{"formula": "PtCoO2", "sg": "R-3m", "case": "Al substituting for Pt, 1 in 7", "xc": "r²SCAN+SOC", "remark": "doubtful", "density of states within about 0.4 eV of the Fermi level [states/eV per atom]": 0.216}
{"formula": "Pb6STe2Se3", "sg": "C2/m, no. 12", "xc": "DFT-HSE06", "volume [Å³ per atom]": 30.5}
{"formula": "LaZn2GaAl", "sg": "Imm2, no. 44", "xc": "r²SCAN+SOC", "volume [Å³ per atom]": 19.6}
{"formula": "spinel Mg2VO4", "case": "antimony at the magnesium position (Sb_Mg), 1 in every 8 substituted", "xc": "DFT-PBEsol", "lattice constant a [Å]": 8.459, "mean distance from the doped site to its 6 nearest neighbours [Å]": 2.217, "change in volume per atom [%]": 4.820}